{"formula": "threefold-coordinated F adjacent to Ti in polar HfO2 at Δμ(O) = −4.5 eV", "xc": "Our DFT code (r2SCAN, Freysoldt)", "remark": "Fermi level 2 eV below the conduction edge", "E^f [eV]": -1.17}
{"formula": "monovacancy in ZrO2 (CN = 4 site, Δμ(O) = −4 eV)", "xc": "VASP (HSE06 single points, Freysoldt)", "remark": "Fermi level 2 eV below the conduction edge", "E^f [eV]": 1.93}